Computed values

formula	symmetry	case	method	remark	result
zinc-blende GeSi	-	C incorporated on the Ge sublattice, ordered host, 1×10²⁰ defects per cm³ in charge state 0	PBEsol (partly with r²SCAN force constants) + T-matrix and Boltzmann transport	the same calculation in r2SCAN missed its lab check; the real, disordered material conducts heat much less well	κ_L (300 K, defect mass perturbation only) 74.9 W/(m K); lattice thermal conductivity κ_L at 300 K including only the force-constant perturbation of the defect 78.1 W/(m K)
3C-SiC	F-43m, #216	As at an interstitial site, defects of charge +5, ignoring scattering from mobile carriers	HSE06 (partly with r²SCAN force constants) + T-matrix and Boltzmann transport	the same calculation in r2SCAN missed its lab check on dopants that give free carriers; the defect's scattering is probably a little low; may not be converged in the phonon mesh; rough, as it's largely extrapolated to long waves	κ_lat(300 K) at a defect concentration of 1×10²¹ cm⁻³ 73.9 W/(m K)
diamond-cubic Ge	Fd-3m	Be on Ge's site, charge -2, no free-carrier scattering	HSE06 (partly with r²SCAN force constants) + T-matrix and Boltzmann transport	the same calculation in r2SCAN missed its lab check on dopants that give free carriers; from a small supercell, whose images affect the defect strongly	lattice heat conductivity for 1 × 10¹⁷ defects per cubic centimetre at 300 K 66.5 W/(m K); lattice thermal conductivity κ_L (300 K, 1e18 defects/cm³) 66.2 W/(m K); lattice thermal conductivity (LTC) with 1 × 10^19 defects/cm^3 at T = 300 K 64.2 W/(m K); lattice thermal conductivity κ_L (300 K, 1e20 defects/cm³) 51.6 W/(m K); κ_lat(300 K) at a defect concentration of 1×10²¹ cm⁻³ 25.8 W/(m K)
zinc-blende GaAs	F-43m, #216	S incorporated on the As sublattice, defects of charge +1, ignoring scattering from mobile carriers	PBEsol (partly with r²SCAN force constants) + T-matrix and Boltzmann transport	the same calculation in r2SCAN missed its lab check on dopants that give free carriers; the defect's scattering is probably a little low	lattice heat conductivity for 1 × 10¹⁷ defects per cubic centimetre at 300 K 35.9 W/(m K); lattice thermal conductivity κ_L (300 K, 1e18 defects/cm³) 35.9 W/(m K); lattice thermal conductivity (LTC) with 1 × 10^19 defects/cm^3 at T = 300 K 35.3 W/(m K); lattice thermal conductivity κ_L (300 K, 1e20 defects/cm³) 31.2 W/(m K); κ_lat(300 K) at a defect concentration of 1×10²¹ cm⁻³ 18.8 W/(m K)
wurtzite ZnO	P6_3mc, #186	F at an interstitial site, charge state -1, free-carrier scattering neglected, directionally averaged	PBEsol (partly with r²SCAN force constants) + T-matrix and Boltzmann transport	the same calculation in r2SCAN missed its lab check on dopants that give free carriers; the defect's scattering is probably a little low	lattice heat conductivity for 1 × 10¹⁷ defects per cubic centimetre at 300 K 46.4 W/(m K); lattice thermal conductivity κ_L (300 K, 1e18 defects/cm³) 46.2 W/(m K); lattice thermal conductivity (LTC) with 1 × 10^19 defects/cm^3 at T = 300 K 44.9 W/(m K); lattice thermal conductivity κ_L (300 K, 1e20 defects/cm³) 36.2 W/(m K); κ_lat(300 K) at a defect concentration of 1×10²¹ cm⁻³ 16.9 W/(m K)
wurtzite InN	P63mc	vacancy on In's site, charge -3, no free-carrier scattering, averaged over directions	PBEsol (partly with r²SCAN force constants) + T-matrix and Boltzmann transport	the same calculation in r2SCAN missed its lab check on dopants that give free carriers; the defect's scattering is probably a little low; rough, as it's largely extrapolated to long waves; the host's gap nearly or wholly closes in this functional; a lower structure may have been missed; this charge state may not be the stable one	κ_lat(300 K) at a defect concentration of 1×10²¹ cm⁻³ 9.21 W/(m K)
wurtzite GaN	-	Cu at an interstitial site, direction-averaged, q = +1, n_def = 1e20 cm⁻³, carrier-phonon scattering not included	PBEsol (partly with r²SCAN force constants) + T-matrix and Boltzmann transport	the same calculation in r2SCAN missed its lab check on dopants that give free carriers; the defect's scattering is probably a little low	κ_lat at 300 K with defect-induced IFC changes alone (defect mass set to zero) 124 W/(m K)
ZB InP	-	Bi incorporated on the In sublattice, N_defect = 1E+20 cm-3, zero defect charge	HSE06 (partly with r²SCAN force constants) + T-matrix and Boltzmann transport	the same calculation in r2SCAN missed its lab check; from a small supercell, whose images affect the defect strongly	κ_L (300 K, defect mass perturbation only) 31.7 W/(m K); lattice thermal conductivity κ_L at 300 K including only the force-constant perturbation of the defect 25.1 W/(m K)
zinc-blende GaP	F-43m	Ge on P's site, charge -1, no free-carrier scattering, 1e20 defects/cm³	HSE06 (partly with r²SCAN force constants) + T-matrix and Boltzmann transport	the same calculation in r2SCAN missed its lab check on dopants that give free carriers; the defect's scattering is probably a little low	lattice thermal conductivity κ_L at 300 K including only the force-constant perturbation of the defect 95.5 W/(m K)
ZnInGaO4	R3m, #160	V_O, ordered structure, O site coordinated by 1 Zn and 3 In, neutral charge state, defect concentration 1×10²⁰ cm⁻³	HSE06 (partly with r²SCAN force constants) + T-matrix and Boltzmann transport	the same calculation in r2SCAN missed its lab check; the real, disordered material conducts heat much less well; a lower structure may have been missed; this charge state may not be the stable one	phonon thermal conductivity normal to the c-axis at 300 K 19.6 W/(m K); c-axis lattice thermal conductivity κ_L at 300 K 14.0 W/(m K)
c-Si	-	substitutional S atom, q = +2, n_def = 1 × 10²⁰ cm⁻³, no scattering by free carriers	HSE06 (partly with r²SCAN force constants) + T-matrix and Boltzmann transport	the same calculation in r2SCAN missed its lab check on dopants that give free carriers; from a small supercell, whose images affect the defect strongly	300 K lattice thermal conductivity with phonon MFPs boundary-limited to 20 nm 15.4 W/(m K); 300 K lattice thermal conductivity with phonon MFPs boundary-limited to 100 nm 34.4 W/(m K); 300 K lattice thermal conductivity with phonon MFPs boundary-limited to 1000 nm 66.7 W/(m K)
zinc-blende InAs	F-43m, #216	Si incorporated on the As sublattice, q = -1, n_def = 1 × 10²⁰ cm⁻³, no scattering by free carriers	HSE06 (partly with r²SCAN force constants) + T-matrix and Boltzmann transport	the same calculation in r2SCAN missed its lab check on dopants that give free carriers	κ_L (300 K, defect mass perturbation only) 25.3 W/(m K)
zinc-blende BP	F-43m	W on B's site, charge -1, no free-carrier scattering, 1e20 defects/cm³	PBEsol (partly with r²SCAN force constants) + T-matrix and Boltzmann transport	the same calculation in r2SCAN missed its lab check on dopants that give free carriers; from a small supercell, whose images affect the defect strongly	κ_L (300 K, defect mass perturbation only) 123 W/(m K); lattice thermal conductivity κ_L at 300 K including only the force-constant perturbation of the defect 213 W/(m K)
wurtzite AlN	P6_3mc, #186	Se incorporated on the N sublattice, direction-averaged, q = -1, n_def = 1e20 cm⁻³, carrier-phonon scattering not included	PBEsol (partly with r²SCAN force constants) + T-matrix and Boltzmann transport	the same calculation in r2SCAN missed its lab check on dopants that give free carriers; the defect's scattering is probably a little low	lattice thermal conductivity κ_L at 300 K including only the force-constant perturbation of the defect 151 W/(m K)
cubic BAs	F-43m	P on B's site, charge +1, 1 unpaired electron, no free-carrier scattering, 1e20 defects/cm³	r²SCAN + T-matrix and Boltzmann transport	this method missed its lab check on dopants that give free carriers; leaves out scattering by the defect's spin or reorientation; rough, as its electronic state depends on the k-points	κ_L (300 K, defect mass perturbation only) 751 W/(m K); lattice thermal conductivity κ_L at 300 K including only the force-constant perturbation of the defect 122 W/(m K)
zinc-blende AlP	-	Co incorporated on the Al sublattice, defect conc. 1E20/cm3, q = -1, 3 unpaired e⁻, excl. free-carrier scattering	PBEsol (partly with r²SCAN force constants) + T-matrix and Boltzmann transport	the same calculation in r2SCAN missed its lab check on dopants that give free carriers; the defect's scattering is probably a little low; leaves out scattering by the defect's spin or reorientation	300 K lattice thermal conductivity with phonon MFPs boundary-limited to 20 nm 10.3 W/(m K); 300 K lattice thermal conductivity with phonon MFPs boundary-limited to 100 nm 21.9 W/(m K); 300 K lattice thermal conductivity with phonon MFPs boundary-limited to 1000 nm 40.3 W/(m K)
cubic diamond (C)	-	substitutional Na atom, neutral defect with 3 unpaired electrons, concentration 1 × 10²⁰ cm⁻³	PBEsol (partly with r²SCAN force constants) + T-matrix and Boltzmann transport	the same calculation in r2SCAN missed its lab check; leaves out scattering by the defect's spin or reorientation; from a small supercell, whose images affect the defect strongly; rough, as a distortion around the defect is nearly unstable	300 K lattice thermal conductivity with phonon MFPs boundary-limited to 20 nm 63.5 W/(m K); 300 K lattice thermal conductivity with phonon MFPs boundary-limited to 100 nm 173 W/(m K); 300 K lattice thermal conductivity with phonon MFPs boundary-limited to 1000 nm 342 W/(m K)
wurtzite BeO	-	Si incorporated on the Be sublattice, direction-averaged, q = +2, n_def = 1e20 cm⁻³, carrier-phonon scattering not included	r²SCAN + T-matrix and Boltzmann transport	this method missed its lab check on dopants that give free carriers; the defect's scattering is probably a little low	lattice thermal conductivity κ_L at 300 K including only the force-constant perturbation of the defect 227 W/(m K)
periclase (MgO)	-	P incorporated on the Mg sublattice, q = +1, n_def = 1 × 10²⁰ cm⁻³, no scattering by free carriers	r²SCAN + T-matrix and Boltzmann transport	this method missed its lab check on dopants that give free carriers; the defect's scattering is probably a little low	lattice thermal conductivity κ_L at 300 K including only the force-constant perturbation of the defect 40.2 W/(m K)
monoclinic ZrO2	P2_1/c, #14	Mg incorporated on the Zr sublattice, direction-averaged, q = -2, n_def = 1e20 cm⁻³, carrier-phonon scattering not included	HSE06 (partly with r²SCAN force constants) + T-matrix and Boltzmann transport	the same calculation in r2SCAN missed its lab check on dopants that give free carriers; the host's anharmonic force constants fit less well than usual	κ_L (300 K, defect mass perturbation only) 10.8 W/(m K)
β-Si3N4	P6_3/m, #176	O at an interstitial site, defect charge q = 0, n_def = 1 × 10^20 cm^-3, orientation-averaged	r²SCAN + T-matrix and Boltzmann transport	this method missed its lab check; this method makes the pure crystal's conductivity far too high	300 K lattice thermal conductivity with phonon MFPs boundary-limited to 20 nm 20.4 W/(m K); 300 K lattice thermal conductivity with phonon MFPs boundary-limited to 100 nm 44.7 W/(m K); 300 K lattice thermal conductivity with phonon MFPs boundary-limited to 1000 nm 88.2 W/(m K)
BN	F-43m	Fe on B's site, charge +1, no free-carrier scattering, 1e20 defects/cm³	r²SCAN + T-matrix and Boltzmann transport	this method missed its lab check on dopants that give free carriers; the defect's scattering is probably a little low	lattice thermal conductivity κ_L at 300 K including only the force-constant perturbation of the defect 528 W/(m K)
zinc-blende AlAs	-	Li incorporated on the Al sublattice, q = -2, n_def = 1 × 10²⁰ cm⁻³, no scattering by free carriers	PBEsol (partly with r²SCAN force constants) + T-matrix and Boltzmann transport	the same calculation in r2SCAN missed its lab check on dopants that give free carriers; the defect's scattering is probably a little low; the change in the bonds probably reaches beyond the atoms calculated	lattice thermal conductivity κ_L at 300 K including only the force-constant perturbation of the defect 30.1 W/(m K)
alpha-Al2O3	R-3c	Si on O's site, charge +4, Si relaxed off the site, like an interstitial beside a vacancy, no free-carrier scattering, 1e20 defects/cm³, averaged over directions	HSE06 (partly with r²SCAN force constants) + T-matrix and Boltzmann transport	the same calculation in r2SCAN missed its lab check on dopants that give free carriers; the defect's scattering is probably a little low	300 K lattice thermal conductivity with phonon MFPs boundary-limited to 20 nm 9.07 W/(m K); 300 K lattice thermal conductivity with phonon MFPs boundary-limited to 100 nm 13.4 W/(m K); 300 K lattice thermal conductivity with phonon MFPs boundary-limited to 1000 nm 19.5 W/(m K)